We ran HISS on a (110)-oriented film of NbRhAl2 (thickness ≈ 8 Å, indices referred to the ordered cell, Cu substituted for the outermost Al) and found that its calculated band-gap energy is 0.0 eV.